Computed values

GePdPtSi [Pmn2_1] | PBE (remark: doubtful: it includes the strain energy of another functional's geometry) | mixing enthalpy with respect to Pmn21 Pd2GeSi and Pmn21 Pt2GeSi -18.93 meV per atom